First-principles data

| formula | case | functional | remark | result |
|---|---|---|---|---|
| low-density amorphous structure of InGaZnO4 at 4.75 grams per cubic centimetre | O atom (bonded to 2 Ga and 1 Zn; 3.37 Å from the defect) at an O vacancy holding one H (charge +1; as H on metal; the missing O was bonded to 2 In, 1 Ga and 1 Zn; nearest metals Ga at 2.0 Å, In at 2.0 Å, In at 2.5 Å, Zn at 2.8 Å and Zn at 3.5 Å) | LAK on r²SCAN geometries | such values missed their lab check; a learned potential made the glass; the sign means little, as η is near 1 | ¹⁷O NMR quadrupolar coupling parameter C_Q 4.63 MHz |
| amorphous multicomponent oxide with In, Ga and Zn cations in a mole ratio of 2:1:1 | O atom (bonded to 2 In, 1 Ga and 1 Zn; 3.95 Å from the defect) at an O vacancy holding one H (charge -1; as H on metal; the missing O was bonded to 1 In, 1 Ga and 2 Zn; nearest metals In at 1.8 Å, Zn at 2.0 Å, Zn at 2.3 Å, Ga at 2.7 Å and Ga at 3.5 Å) | LAK on r²SCAN geometries | such values missed their lab check; a learned potential made the glass; it may ionize in a larger cell; metals trap two of the electrons, and in HSE06 such forms are almost never as stable as charge +1; the sign means little, as η is near 1 | ¹⁷O NMR quadrupolar coupling parameter C_Q -0.64 MHz |
| amorphous In-Ga-Zn oxide (In:Ga:Zn = 4:2:3) | O atom (bonded to 1 In and 2 Zn; to 1 In, 1 Ga and 2 Zn without the defect; 3.91 Å from the defect) at interstitial H (charge -1; as H on metal; nearest metals Zn at 1.7 Å, In at 2.0 Å, Zn at 2.4 Å, Ga at 3.2 Å and In at 3.2 Å) | DFT (r2SCAN) | such values missed their lab check; a learned potential made the glass; usually not the lowest form at this charge | ¹⁷O NMR quadrupolar coupling parameter C_Q 4.47 MHz; quadrupole asymmetry parameter η 0.30 |
| amorphous Ga-Zn oxide (Ga:Zn = 1:5) | O atom (bonded to 4 Zn at 1.93 to 2.05 Å) (the higher in coupling of 2 such), defect-free, quenched sample 2 | HSE06 on r²SCAN geometries | such values missed their lab check; a learned potential made the glass | ¹⁷O NMR quadrupolar coupling parameter C_Q 1.61 MHz |
| amorphous In-Ga-Zn oxide (In:Ga:Zn = 1:3:6) | O atom (bonded to 2 Ga and 1 Zn; 3.04 Å from the defect) at an O vacancy holding two H (charge 0; as two H on metals; the missing O was bonded to 1 Ga and 3 Zn; nearest metals Ga at 1.9 Å, Zn at 2.0 Å, Zn at 2.0 Å, Zn at 2.3 Å and Ga at 3.4 Å) | DFT (r2SCAN) | such values missed their lab check; a learned potential made the glass | ¹⁷O NMR quadrupolar coupling parameter C_Q 4.81 MHz; quadrupole asymmetry parameter η 0.33 |
| amorphous multicomponent oxide with In, Ga and Zn cations in a mole ratio of 1:3:2 | O atom (bonded to 2 Ga and 1 Zn; 2.86 Å from the defect) at an O vacancy holding two H (charge +2; as one H on metal and a hydroxyl; the missing O was bonded to 1 Ga and 3 Zn; nearest metals Ga at 1.7 Å, Zn at 2.1 Å, Zn at 2.2 Å, Zn at 2.7 Å and Ga at 3.0 Å) | DFT (r2SCAN) | such values missed their lab check; a learned potential made the glass; includes a lasting rearrangement of the glass | ¹⁷O NMR quadrupolar coupling parameter C_Q 5.71 MHz; quadrupole asymmetry parameter η 0.33 |
| amorphous multicomponent oxide with In, Ga and Zn cations in a mole ratio of 1:1:2 | O atom (bonded to 1 In and 2 Ga; 3.59 Å from the defect) at interstitial H (charge -1; as H on metal; nearest metals Zn at 1.7 Å, Ga at 1.7 Å, Zn at 2.9 Å, Zn at 3.0 Å and In at 3.3 Å) | HSE06 on r²SCAN geometries | such values missed their lab check; a learned potential made the glass; usually not the lowest form at this charge; includes a lasting rearrangement of the glass; the sign means little, as η is near 1 | ¹⁷O NMR quadrupolar coupling parameter C_Q 4.04 MHz |
| a-In-Ga-O (cation ratio In:Ga = 3:1) | O atom (bonded to 3 In; 3.21 Å from the defect) at interstitial H (charge -1; as a hydroxyl; nearest metals In at 2.6 Å, In at 2.7 Å, In at 2.8 Å, In at 2.9 Å and In at 3.1 Å) | LAK on r²SCAN geometries | such values missed their lab check; a learned potential made the glass; it may ionize in a larger cell; metals trap two of the electrons, and in HSE06 such forms are almost never as stable as charge +1 | ¹⁷O NMR quadrupolar coupling parameter C_Q 4.90 MHz |